Computed values

We ran r2SCAN on Zr2Al4C5 (R-3m) and found that its lightness in the CIE L*a*b* color space is 66, its CIELAB a* (+ red, − green) is 9, its b* coordinate in CIELAB colour space is 19 and its colour coordinate C* (CIELAB) is 21.